{"compound": "*AlCl3 → *AlCl2 + *Cl on NiAl(100) (Al-terminated)", "method": "rev-vdW-DF2", "d(Al–Cl) at the transition state for the bond being cleaved [Å]": 3.29, "magnitude of the TS imaginary frequency with the slab atoms held fixed [cm^-1]": 82, "Bader charge on the adsorbate in the transition state (net) [e]": -1.58, "zero-point vibrational energy correction to the forward reaction barrier [eV]": -0.02}